Computed values

## (11-20) BaCd2Sb2 surface (space group P-3m1), thickness t = 7.3 Å
DFT-PBE results
ionization potential (IP): 3.76 eV

## (010) GaAlP2 surface (space group Pmc21), thickness t = 13.3 Å
PBE+D3 results
ionization potential (IP): 5.43 eV